Simulation summary

In3PAs2 [Imm2] / MACE-MPA-0 (machine-learned potential) / bulk modulus 59 GPa